Crystal; System; Functional; Remark; Shortest bond from adsorbate Zr to surface O [Å]; Largest change in Zr-Cl bond length on adsorption [Å]
ZrCl4 adsorbed on GaAs(110), with one OH on each top Ga and one H on each top As; coverage 0.74 per nm², intact; r2SCAN+rVV10; "the surface is metastable, as it has a lower form; at best metastable, as a reacted form is lower in r2SCAN+rVV10"; 2.25; 0.189